Computed values

Crystal; Symmetry; Case; measured; Method; Result
sodium oxide; Pnma, No. 62; -; Na2O (fluorite, Fm-3m): density = 2.39 g/cm³ (X-ray); PBEsol; "D_calc 2.601 g/cm^3; mean nearest-neighbour (NN) spacing 2.345 angstrom; lattice parameter a 6.057 angstrom; cell length b 3.701 angstrom; c-axis length 7.060 angstrom; mean first-shell distance ⟨R⟩ for the Na site 2.390 angstrom"
Al-Ni compound Al3Ni4; I4/mmm, No. 139; -; -; AM05; near-Fermi-level density of states (DOS, window half-width ≈ 0.2 eV) 0.607 states/eV per atom
Zr-Nb-W compound ZrNbW; Imma, No. 74; on the lattice of ZrVW; -; LAK; near-Fermi-level density of states (DOS, window half-width ≈ 0.2 eV) 0.839 states/eV per atom
ordered Cs0.5K0.5IO3; Pm, No. 6; +1.5% biaxial strain in the (001) plane, other dimensions held; -; r2SCAN; electron effective mass m* 0.61 mₑ